- matlockite-type SrFCl in P4/nmm, #129, under biaxial strain of +2.4% in the (001) plane, other dimensions fixed: DFT-r2SCAN (remark: doubtful) reciprocal of the direction-averaged inverse hole effective mass 1.704 m_0
- AlAsO4 in I-4, -0.8% biaxial strain in the (001) plane: DFT-PBE (remark: doubtful) reciprocal of the direction-averaged inverse hole effective mass 5.818 m_0
- SnO in Pmn21: DFT (LDA) reciprocal of the direction-averaged inverse hole effective mass 0.851 m_0
- trigonal ScGa3Al2N6 in P3m1, #156: DFT-PBE reciprocal of the direction-averaged inverse hole effective mass 0.720 m_0
- trigonal InGaAl4As6 in P3m1, #156: DFT-PBE reciprocal of the direction-averaged inverse hole effective mass 0.231 m_0
- cubic Cs2AgYCl6 in Fm-3m, #225, [001] axis strained uniaxially by +1.5%: DFT-PBEsol reciprocal of the direction-averaged inverse hole effective mass 0.821 m_0, energy relative to the unstrained structure 0.527 meV/atom, uniaxial stress (+ tensile, − compressive) 0.412 GPa
- cubic perovskite BZO, biaxially strained by -1.5% in the (001) plane: AM05 (remark: doubtful) reciprocal of the direction-averaged inverse hole effective mass 1.191 m_0
- monoclinic InGa2AlO6 in Cm, #8, biaxially strained by -0.8% in the (001) plane: DFT-PBE reciprocal of the direction-averaged inverse hole effective mass 5.359 m_0, energy relative to the unstrained structure 1.116 meV/atom, average in-plane normal stress (+ tensile, − compressive) -1.620 GPa
- rhombohedral CaAl2ZrO6 in R32, #155, pressure: 4.5 GPa: DFT-PBE reciprocal of the direction-averaged inverse hole effective mass 0.972 m_0
- orthorhombic SnGeSi2O8 in Cmm2, #35: PBEsol+D3 reciprocal of the direction-averaged inverse hole effective mass 1.381 m_0
- monoclinic Cu2InAlO4 in P2/m, #10: DFT-PBE reciprocal of the direction-averaged inverse hole effective mass 1.115 m_0
- tetragonal Ba4HfZrTi2O12 in I4/mmm, #139, under biaxial strain of +1% in the (001) plane, other dimensions fixed: DFT-PBEsol (remark: doubtful) reciprocal of the direction-averaged inverse hole effective mass 1.207 m_0
- ilmenite-type magnesium metatitanate, pressure: 2.5 GPa: TASK (remark: doubtful) reciprocal of the direction-averaged inverse hole effective mass 2.542 m_0
- ZrPtSSe3, sheet: DFT-PBE reciprocal of the direction-averaged inverse hole effective mass 0.338 m_0
- MgCu2SnS4 in I-4, +0.75% uniaxial strain along [001]: PBE+D3(BJ) reciprocal of the direction-averaged inverse hole effective mass 0.337 m_0
- tetragonal gallium orthophosphate (GaPO4) in I-4, #82, [110] axis strained uniaxially by +3.6%: DFT (LDA) (remark: doubtful) reciprocal of the direction-averaged inverse hole effective mass 4.111 m_0